HSE06 + one-dimensional multiphonon theory predicts that the As–Si complex (As_Si–Siᵢ) in c-elemental silicon (total spin moment of 1 μB in the +2 charge state and 0 μB in the +1 charge state, with a metastable structure in the +1 charge state) (remark: one charge is never the lowest (negative U); it has rearranged away from the named sites; the pair isn't bound at some charges; from an extrapolated curve; such values missed their lab check badly, and real capture can be far faster) has a σp (direct multiphonon, 300 K, q = +1) of 6.2e-17 cm², a σp (direct multiphonon, 150 K, q = +1) of 2.7e-17 cm², a σp (direct multiphonon, 450 K, q = +1) of 8e-17 cm², a hole capture coefficient Cp at 300 K by direct multiphonon capture, initial charge state +1 of 9.6e-10 cm³/s and an apparent activation energy Eσ for hole capture at charge +1, from the cross-section near 300 K of 0.02 eV. PBE0-D3(BJ)//ωB97X-D3(BJ) predicts that the gas-phase reaction Mo(CO)5 + SiF(OH)(OSiH3)2 → MoH(OSiF(OSiH3)2)(CO)5 (second reactant: a molecular model of a silanol beside a fluoride; surface modeled: silica) (remark: not checked against measurements; the path may end in a higher isomer of the product) has an enthalpy change from reactants to products at 298 K of -7.0 kJ mol⁻¹. r²SCAN ΔSCF on r²SCAN+rVV10 geometries gives a surface O atom (bonded to H and 2 Hf, and to Zr of the adsorbate; 1.1 Å below the adsorbate-free surface's top heavy atom) beside the adsorbed product of the step O-H* + Zr(NMe2)4 → O-Zr(NMe2)3* + HNMe2 on a-HfO₂ with OH coverage of 6.7 nm⁻² (at a coverage of 0.84/nm²) (remark: its lab check passed, but had no case like this; one small patch, and a learned potential made the glass; the product may have lower forms) an O 1s core-level binding energy (CLBE, from the surface's pre-adsorption vacuum level, aligned to one measured peak) of 536.85 eV, an O 1s binding energy shift relative to the substrate peak of 2.50 eV, an initial-state contribution to the O 1s core-level shift relative to the substrate peak of 1.54 eV and a relaxation contribution to the O 1s chemical shift with respect to the substrate peak of 0.96 eV. r²SCAN+rVV10 gives the reaction Me* + H* → CH4 (ligand's removal by adsorbed hydrogen; following CH4 → Me* + H*) on uncovered Pt(111) surface (1.07 nm² simulation cell) (remark: not checked against measurements; its electronic state is in doubt) a reaction energy ΔEr to the isolated products of 0.44 eV, an energy of reaction to the adsorbed products (desorption not included) of 0.23 eV and a desorption energy E_des (gaseous product) of 0.21 eV. rev-vdW-DF2 predicts that the band of the bend of OH bonded to Si (one mode per cell) at the reacting site before the step Hf-O-H* + GaMe3 → Hf-O-GaMe2* + CH4 (earlier: HfCl4 binds at O-H and loses Cl as HCl, then H2O replaces the grafted group's Cl with OH, releasing HCl (three times)) on Q³ α-cristobalite SiO₂(101) surface (4.9 SiOH nm⁻²) (slab model with a cell area of 1.6 nm²) (remark: such values missed their lab check in r2SCAN+rVV10) has a harmonic frequency of 1073 cm⁻¹. harmonic transition-state theory on r²SCAN+rVV10//rev-vdW-DF2 predicts that MoO₂I₂* → MoOI₂* + O* on Mo(110) already carrying 14.3 × 10¹⁴ Al adatoms/cm² (periodic surface cell of 1.12 square nanometres) (remark: the same calculation in rev-vdW-DF2 missed its lab check on clean surfaces' barriers; it may split as it lands; may be too fast, as any rise to the separated fragments isn't counted) has a log10 kf(200 °C) in s⁻¹ of 4.9, a log10 kf(300 °C) in s⁻¹ of 6.3 and a log10 kf(400 °C) in s⁻¹ of 7.2. r²SCAN-D4/SMD//B3LYP-D4 predicts that strained SiO₂ etching by H₂PO₄⁻(aq) (ring cluster Si(OH)₂O(SiH₂O), Si-O bond broken at Si(OH)₂-O) (extra explicit waters: 3, etchant: 1 M, mechanism: associative) (remark: this method missed its lab check) has a Gibbs free energy of association of the separated reactants into the reactant complex at 25 °C of -9.1 kJ mol⁻¹, a Gibbs free energy of the first transition state (Si-O bond formation) relative to the separated reactants at 25 °C of -0.6 kJ mol⁻¹, a relative Gibbs energy of the intermediate adduct (25 °C, separated reactants taken as zero) of -22.3 kJ mol⁻¹, a Gibbs free energy change ΔG on going from the separated reactants to the second TS (Si–O scission) at 25 °C of -12.9 kJ mol⁻¹ and a ΔG of the product complex vs. separated reactants (25 °C) of -104.4 kJ mol⁻¹. r²SCAN+rVV10 predicts that the etch step *RuOCl + *Cl → RuOCl2(g) (the Ru is an adatom, and takes Cl from the terrace) on Ru(10-10) with 1.1 Cl per nm² on its terrace (0.92 nm² cell) (remark: not checked against measurements; r2SCAN+rVV10's magnetism here may be an artefact; the open-shell product is less sure) has an overall reaction energy to the desorbed products of 7.27 eV and a desorption energy of the product molecule of 6.92 eV. PBEsol (partly with r²SCAN force constants) + T-matrix and Boltzmann transport gives Mo substituting for In (Mo_In) in bixbyite indium sesquioxide (Ia-3, no. 206) (In site with C2 point symmetry, q = +2, N_unpaired = 1, no scattering by free carriers, 1×10²⁰ defects per cm³) (remark: the same calculation in r2SCAN missed its lab check on dopants that give free carriers; the defect's scattering is probably a little low; leaves out scattering by the defect's spin or reorientation; the force constants are rough; sensitive to a small gap between the defect's levels) a lattice thermal conductivity κL at 200 K of 18.1 W/m-K, a lattice thermal conductivity κL at 400 K of 8.39 W/m-K and a lattice thermal conductivity κL at 600 K of 5.72 W/m-K. HSE06-D3(BJ)//r²SCAN+rVV10 predicts that the etch step *Al + *OH + HF(g) → *Al-F + H2O(g) (HF turning OH into H2O) on OH-covered amorphous Al₂O₃ (7.2 nm⁻²) (in-plane supercell area: 1.11 nm2) (remark: not checked against measurements; a better way to the gas may need less; one patch of a glass that a learned potential made; other bonds change too; the surface is metastable, as it has a lower form) has a desorption energy of the product molecule of 0.68 eV. DFT-r2SCAN gives a Ga atom (with a share of the trapped electrons; neighbours O at 1.90, 1.98 and 1.98 Å; nearest metal Zn at 2.42 Å; 1.75 Å from the defect) at an O vacancy with one H 2.2 Å away (charge -1; as H on metal; the missing O was bonded to 1 In, 1 Ga and 2 Zn; the metals nearest to the vacant site are Ga at 1.7 Å, Zn at 1.8 Å, Zn at 2.3 Å, In at 2.4 Å and Zn at 2.9 Å) in amorphous InGaZnO₄ generated with a cooling rate of 3 K/ps (remark: a learned potential made the glass; metals trap two of the electrons, and in HSE06 such forms are almost never as stable as charge +1) a change in atomic-sphere s occupancy Δns (same atom, with the defect minus without) of 0.14. PBEsol on HSE06 geometries gives the Ge–Si complex (Ge_La–Si_La) in hexagonal lanthanum(III) oxide (charge +1, spin 1/2, about C1 symmetry, nucleus: La with 7 O at 2.33 to 2.76 Å, 3.44 Å from the atom with the most spin, mean of 2 alike) (remark: this charge is never the stable one; the isotropic part lacks core polarization) a ¹³⁹La Fermi contact hyperfine coupling of 22.7 MHz and a b(¹³⁹La) (A∥ = a_iso + 2b) of 2.49 MHz. r²SCAN on HSE06 geometries predicts that the vacancy–H complex (V_Y–Hᵢ) in bixbyite yttrium(III) oxide (charge -1, spin 1/2, on the Y site with 6 O at a mean 2.28 Å, about C1 symmetry, nucleus: O with 3 Y at 2.29 to 2.39 Å, with the most spin) (remark: this charge is never the stable one) has a ¹⁷O quadrupolar coupling constant CQ of -13.5 MHz and a net spin within the atom's Voronoi cell of 0.783 electrons. harmonic transition-state theory on r²SCAN+rVV10//rev-vdW-DF2 gives the reaction RuCl4* + Si* → RuCl3* + SiCl* on Ru/Si-terminated CsCl-type RuSi(110) precovered with 14.4 Si per nm² (periodic surface cell of 0.97 square nanometres) (remark: the same calculation in rev-vdW-DF2 missed its lab check on clean surfaces' barriers; the surface itself rearranges; the layer rearranges into a higher form than its reference, and a lower one may exist; an adsorbed state may be short-lived; only an estimate, as no saddle converged) a base-10 logarithm of the per-site reverse rate constant in s⁻¹ at 300 °C and unit coverages of -26.8. PBEsol on HSE06 geometries predicts that vanadium (V, which isn't a vacancy) on Ge's site in rutile GeO2 (P42/mnm) (charge -1, spin 1, about D2h symmetry, nucleus: V with 6 O at 1.97 Å, part of the defect and with the most spin) has a net spin within the atom's Voronoi cell of 1.721 electrons. r²SCAN with half a core hole gives an O atom (neighbours In at 2.03 Å (which has 5 O), In at 2.04 Å (6 O), In at 2.10 Å (6 O)) in amorphous In-Ga oxide (In:Ga = 1:1) (defect-free, quenched sample 7, 1 eV broadening, energy scale calibrated to ZnO's measured peak) (remark: not checked against measurements; a learned potential made the glass) an O K-edge absorption cross section at the 1st of 2 peaks of 0.99 Mb and an O K-edge XAS peak cross-section (peak 2 of 2) of 1.04 Mb. r²SCAN+rVV10 gives a 5-atom Nb cluster on clean beta-phase Si₃N₄(0001) (lowest-energy structure found, unreacted with the surface) (remark: this method missed its lab check; the surface is metastable, as it has a lower form; the flat form isn't level) a ΔE per atom relative to bulk metal of 0.21 eV and an energy released per atom on forming the adsorbed cluster from free gas-phase atoms (positive if exothermic) of 6.55 eV. optB86b-vdW predicts that PtSSe (Se-Pt-S upward) on SnS₂, AbC AcB stacked heterobilayer (bottom-up stacking notation, uppercase anions, strained into a commensurate 1×1 cell) (remark: not checked against measurements) has a theoretical bandgap of 0.52 eV. DLPNO-CCSD(T)/CBS//B3LYP-D4 plus ωB97M-V/SMD solvation predicts that the aqueous cleavage of the Si-O bond of Si(OH)F2-OH by HF2⁻ with NH4⁺ (associative mechanism, 3 additional explicit waters, preformed etchant complex at 1 mol/L) (remark: this method missed its lab check) has a Gibbs energy of activation at 25 °C taken as the largest increase from the reactants or any preceding minimum of 30.3 kJ mol⁻¹ and a log10 of the pseudo-first-order Eyring rate constant per bond in s⁻¹ at 25 °C and 1 mol/L preassociated etchant of 7.5. RPBE on r²SCAN geometries predicts that Li migration by the vacancy mechanism in TiSi (Pnma) (on Si's site, paired with a vacancy of Si, axes b < c < a) (remark: the same calculation in r2SCAN missed its lab check) has an Ea for diffusion at constant cv of 2.36 eV. r²SCAN+rVV10 gives one CH4 molecule in amorphous phase of TiSi₂O₆ (site of lowest insertion energy in one supercell, nearest atom of the unperturbed glass 3.24 Å from its center, tightest contact H–O 2.45 Å) (remark: not checked against measurements; a learned potential made the glass) an incorporation energy relative to the isolated gas species (negative if bound) of -0.34 eV and a ZPE correction to the solution energy of 0.04 eV. r²SCAN+rVV10 gives polar o-ZrO₂ with 3.12% of the cations replaced by Zn and 1.56% of the O sites left vacant as compensation ((111) epitaxial film, biaxial strain of +2%, alloy modelled by one Zr₃₁ZnO₆₃ SQS, spatially uniform switching via a tetragonal structure) (remark: not checked against measurements) a transition-state energy for polarization switching, relative to the initial polar state of 16.0 meV per formula unit, a reaction energy of polarization switching, E_final − E_initial, without dopant rearrangement of 5.6 meV per formula unit, a switched charge density along c divided by two (Ps) of 42.6 μC cm⁻² and a Ps (⊥ film plane) of 24.3 μC cm⁻². DFT-r2SCAN gives a Zn atom (bonded to 3 O; to 4 O without the defect; 2.36 Å from the defect) at interstitial H (charge -1; as H on metal; nearest metals Ga at 1.5 Å, Zn at 2.4 Å, Ga at 2.5 Å, Ga at 2.9 Å and Ga at 3.3 Å) in amorphous Ga-Zn oxide (Ga:Zn = 2:1) (remark: such values missed their lab check; a learned potential made the glass; usually not the lowest form at this charge) a nuclear quadrupole coupling constant C_Q of ⁶⁷Zn of 55.8 MHz and an electric field gradient asymmetry parameter of 0.23. a mean-field microkinetic model on rev-vdW-DF2 (worse than guessing on published processes) predicts that thermal ALD of Rh on the Rh(100) surface from alternating pulses of [RhCl(CO)₂]2 and HCOOH (doses: 10 Pa for 2 s then 100 Pa for 10 s, with 5 s purges) (remark: this model missed its lab check; the model has no sink for the precursor's carbon, so any that stays limits growth; unlimited, CVD-like growth from an endless supply of gas) has a net growth per cycle (GPC) of Rh at 200 °C of 0.52 atoms/nm², a net growth per cycle (GPC) of Rh at 300 °C of 85 atoms/nm² and a net growth per cycle (GPC) of Rh at 400 °C of 2600 atoms/nm². DFT-r2SCAN gives a Si dangling bond (backed by three Si, a centre of the Pb family) with added F near the interface of Si₂N₂O layer on Si(001) (in the silicon, 0.9 Å away from interface 1) (remark: one site in one model; shallow levels aren't counted; a lower structure may be missing) a charge state stable for all Fermi levels in the Si band gap of 0.00 e. PBEsol on r²SCAN+rVV10 geometries gives a ferroelectric Pca2_1 Hf₀.₅Zr₀.₅O₂(001) film sandwiched between Ti-terminated TiN(111) electrodes under short-circuit conditions (8 cation planes thick, ordered alloy, rock-salt TiN strained to fit the film, abrupt single-domain model, polarization counted from cubic fluorite, with 1/2 O added and 1/2 H added for each outermost cation at its top interface, polarized away from the top interface) (remark: not checked against measurements; the film became distorted at an interface) an Ez in the film (+z along the out-of-plane polarization) of -2.2 MV/cm. r²SCAN molecular dynamics gives the Si primary knock-on atom (PKA) in disilicon dinitride oxide (sinoite structure, c < b < a, PKA bonded to 3 N and 1 O, 200-atom cell, 0 K, recoil along [-0.32 1 -0.84], 36° from the nearest bond direction, impact parameter 1.0 Å to the O atom 3.6 Å ahead) a maximum kinetic energy of any atom other than the PKA at a recoil energy of 11.9 eV of 2.4 eV, a maximum kinetic energy of any atom other than the PKA at a recoil energy of 17.2 eV of 3.4 eV, a maximum kinetic energy of any atom other than the PKA at a recoil energy of 20.6 eV of 4.0 eV, a maximum kinetic energy of any atom other than the PKA at a recoil energy of 24.8 eV of 4.7 eV, a maximum kinetic energy of any atom other than the PKA at a recoil energy of 27.1 eV of 5.0 eV and a maximum kinetic energy of any atom other than the PKA at a recoil energy of 29.7 eV of 5.4 eV. HSE06 on r²SCAN geometries predicts that an O atom (bonded to 1 Ga and 3 Zn; 2.68 Å from the defect) at an O vacancy holding one H (charge +1; as H on metal; the missing O was bonded to 4 Zn; nearest metals Zn at 1.7 Å, Zn at 2.0 Å, Zn at 2.2 Å, Zn at 2.7 Å and Zn at 3.2 Å) in a-GaZnO (Ga:Zn = 1:2) (remark: such values missed their lab check; a learned potential made the glass) has a ¹⁷O quadrupole coupling C_Q (eQV_zz/h) of 2.12 MHz. G0W0@ωB97X-D3(BJ)//ωB97X-D3(BJ) predicts that gaseous WF2Cl3 (name: trichlorodifluorotungsten) (remark: not checked against measurements) has a binding energy of occupied level 7, counted from the highest, with levels of like energy grouped of 13.4 eV, a binding energy of occupied level 8, counted from the highest, with levels of like energy grouped of 13.9 eV, a binding energy of occupied level 9, counted from the highest, with levels of like energy grouped of 14.6 eV, a binding energy of occupied level 10, counted from the highest, with levels of like energy grouped of 14.8 eV, a binding energy of occupied level 11, counted from the highest, with levels of like energy grouped of 15.0 eV and a binding energy of occupied level 12, counted from the highest, with levels of like energy grouped of 16.5 eV. ωB97M-V/C-PCM//B3LYP-D4 predicts that HO₂⁻ cleavage of the Si–N bond in Si(NHSiH₃)₃–NH₂ (Si3N4 cluster model) in aqueous solution, without O–O bond scission (extra explicit waters: 3, etchant: 1 M, mechanism: associative) (remark: this method missed its lab check; the change with temperature is unreliable; ωB97M-V's Si-N barriers are far below those from measured etch rates) has a log10 of the Eyring rate constant per bond (s⁻¹) at 80 °C and 1 M etchant of 4.3. r²SCAN ΔSCF on r²SCAN+rVV10 geometries gives a Cl atom (in ClH2Si; bonded to Si; accepting 2 H bonds from N) of the adsorbed product of the step N-H* + SiH2Cl2 → N-SiH2Cl* + HCl on TiN(111), with a full layer of NH in the places of the next N (coverage 1.08 per nm²) (remark: its lab check passed, but had no case like this; an idealized termination; the product may have lower forms; the hole is probably overscreened in this small cell) a Cl 2p3/2 binding energy (referenced to the Fermi level, calibrated to one measured line) of 200.40 eV. CCSD(T)//ωB97X-D3(BJ) gives the gas-phase DEA reaction BCl₂(NC₄H₈) + e⁻ → BCl(NC₄H₈)⁻ + Cl (ligand: pyrrolidino) (remark: not checked against measurements) a thermochemical threshold Eth(0 K) of 4.57 eV.